DFT results

HSE06 ΔSCF on r2SCAN geometries gives B_Ge–S_Ge in diamond-cubic Ge (Fd-3m, No. 227) (at the measured lattice, charge +1, atom: S with 3 Ge at 2.43 Å and 1 B at 3.10 Å, part of the defect) (remark: such values missed their lab check, which had only other elements; one k-point can split like atoms by about 0.3 eV) a S 2p XPS chemical shift vs. S on the Ge site (q = 0) of 0.59 eV.
HSE06 ΔSCF on r2SCAN geometries predicts that Ta_W–Hᵢ in tungstenite (S₂W) (P6₃/mmc, No. 194) (2H polytype, at the measured lattice, charge 0, atom: S with 2 W at 2.41 Å and 1 Ta at 2.42 Å, 2.4 Å from the defect) (remark: such values missed their lab check, which had only other elements) has a S 2p core-level shift (CLS) referenced to the ideal bulk crystal of -0.26 eV.
HSE06 ΔSCF on r2SCAN geometries gives V_S–Hᵢ in molybdenite (MoS₂) (P6₃/mmc, No. 194) (2H polytype, at the measured lattice, charge +1, atom: S with 3 Mo at 2.39 to 2.41 Å, 4.0 Å from the defect) (remark: such values missed their lab check, which had only other elements) a S 2p core-level shift (CLS) referenced to the ideal bulk crystal of 0.52 eV.
PBEsol ΔSCF on r2SCAN geometries gives Cu_Ga–S_As in zincblende AsGa (charge -1, atom: S with 1 Cu at 2.35 Å and 3 Ga at 2.42 Å, part of the defect) (remark: such values missed their lab check, which had only other elements; one k-point can split like atoms by about 0.3 eV) a S 2p XPS chemical shift vs. S on the As site (q = +1) of -0.56 eV.